DFT results

Q: What does RPBE on rescaled PBEsol geometries give for the step along [-12-10] on the (10-10) surface of Co in P63/mmc (unreconstructed, one layer high) (remark: the same calculation in r2SCAN+rVV10 missed its lab check)?
A: The isolated-ledge energy per unit length extrapolated from vicinal surfaces with 7.9–15.8 Å wide terraces is 106.1 meV/Å.